First-principles data

crystal & space group & functional & mean distance from the Co site to its 10 nearest neighbours [Å] \\
\hline
IrCo3GeSi3 & Pm & PBEsol & 2.531 \\
CoPtGeSi & Pm & PBEsol & 2.538 \\
Co2Pd2GeSi3 & Pm & PBE & 2.550 \\
IrCoNi2Si4 & Pm & PBEsol & 2.503 \\
CoPt3GeSi3 & Pm & r²SCAN & 2.569 \\